With r2SCAN, we obtain for PaAs2 [P4/nmm] a r2SCAN plasma frequency of 3.78 eV, a 300 K resistivity of 8-nm-wide square nanowires calculated with the r²SCAN functional of 40.3 uOhm cm, a phonon-limited resistivity at 77 K from the Ziman formula (r2SCAN) of 6.09 uOhm cm, a temperature coefficient of the phonon-limited resistivity at 300 K in r2SCAN of 0.349 % per K, a r2SCAN Drude scattering time τ at 300 K of 10.7 fs and a maximum-to-minimum directional resistivity ratio from the r²SCAN functional of 6.8.